DFT results

An In atom (bonded to 5 O; 2.76 Å from the defect) at interstitial H (charge +1; as a hydroxyl; nearest metals In at 2.6 Å, In at 2.6 Å, Zn at 2.8 Å, In at 2.8 Å and Zn at 3.0 Å) in InGaZnO4 (amorphous, low density, 4.75 g/cm³) was studied in DFT (r2SCAN) (remark: such values missed their lab check, which had only other elements; a learned potential made the glass), where its C_Q(¹¹⁵In) equals -143 MHz and its electric-field-gradient (EFG) asymmetry η equals 0.83.